Simulation summary

Compound  Symmetry  Case  experiment  Functional  Remark  Result
Nd(OH)2Br  #11  -  -  r2SCAN meta-GGA  -  mass per unit volume 5.27 g cm⁻³; energy above the convex hull of competing phases -52 meV per atom
Li2Co3NbO8  P63mc  neutral O vacancy, O-rich  -  r²SCAN+rVV10  -  defect formation energy 3.86 eV
indium monoselenide  #166  -  InSe (rhombohedral, R3m): smallest direct gap 1.35 eV; InSe (γ): band gap 1.25 eV (direct, bulk)  HSE06 hybrid DFT  -  calculated smallest direct gap 1.11 eV; calculated E_gap with SO coupling 1.08 eV
Ce2Pt3ZnSi4  #115  -  -  r2SCAN meta-GGA  -  mass per unit volume 9.70 g cm⁻³; energy above the convex hull of competing phases -28 meV per atom; energy of cohesion 5.56 eV atom⁻¹; D(EF) 0.56 per eV per atom
LuY17Bi6O36  #1  -  -  r²SCANh  -  calculated E_gap with SO coupling 3.35 eV; mass per unit volume 6.31 g cm⁻³; energy above the convex hull of competing phases 101 meV per atom
PbZn31O16S16  C2  -  -  r²SCANh  -  volume per atom 15.4 A^3/atom
CaTi2O5(001) surface  #59  -  -  r2SCAN meta-GGA  -  ionization potential (IP) 5.73 eV
Ba2Ag(PO4)2  #12  -  -  r²SCAN+rVV10  -  bulk modulus K 66 GPa
indium tantalate(010) surface  #15  -  -  HSE06, as a correction to r²SCAN  -  electron affinity χ calculated with HSE06 4.21 eV; HSE06 ionisation potential (IP) 8.79 eV
Ni8Si  I4/mmm  compare: mixture  -  RPBE against the same mixture relaxed again  -  E_RPBE(compound) − E_RPBE(competing-phase mixture) 20 meV per atom
Ag17CuIn9Al9O36  #156  -  -  r²SCANh  -  calculated E_gap with SO coupling 1.77 eV; mass per unit volume 6.82 g cm⁻³; energy above the convex hull of competing phases 108 meV per atom
MgAl(HPO4)(PO4)·2H2O  P21  (001) surface  -  r²SCAN+rVV10  -  ionization potential (IP) 8.07 eV
LaIn7Se20  Cm  -  -  HSE06 hybrid DFT  -  calculated Eg 1.47 eV
Ag2HgGeTeSe3  Cm  neutral Ag vacancy, Ag-rich  -  r2SCAN meta-GGA  -  defect formation energy 0.47 eV
Li2MnSi4O10  #2  -  -  r2SCAN meta-GGA  -  volume per atom 11.8 A^3/atom
La2Rh2In  #15  compare: mixture  -  RPBE against the same mixture relaxed again  -  E_RPBE(compound) − E_RPBE(competing-phase mixture) 22 meV per atom
Ta6W3Re  #11  -  -  r2SCAN meta-GGA  -  heat of formation -0.17 eV atom⁻¹
CsYHgTe3(110) surface  #63  -  -  r²SCAN+rVV10  perhaps lowered by a distortion  surface formation energy 0.41 J/m2
Sc3Sb2Te  #71  F in an interstitial position  -  r²SCAN+rVV10  -  F binding energy (one added atom) 3.11 eV; partial atomic volume of a single added F atom 9.1 Å3; Δμ_tot of the cell upon incorporation of a single F atom 0.00 μ_B
Pb7BeTi12O32(201) surface  #8  -  -  r²SCAN+rVV10  -  surface formation energy 0.84 J/m2
BiAl(BO3)2  #5  -  -  derived from HSE06, and from the study of self-trapping (r²SCAN, with the carrier's self-interaction removed), with any spin-orbit correction  -  calculated band gap (including any spin-orbit correction) minus the self-trapped hole level depth 2.80 eV
antiperovskite Sc3InC  Pm-3m  -  -  r²SCAN+rVV10  -  total magnetic moment per atom 0.00 μB per atom
Cu3Ga3Te4Se2  #5  -  -  r2SCAN meta-GGA  -  shear elastic modulus 29 GPa; E 75 GPa
SrPd4Te2  #136  -  -  r2SCAN meta-GGA  -  heat of formation -0.70 eV atom⁻¹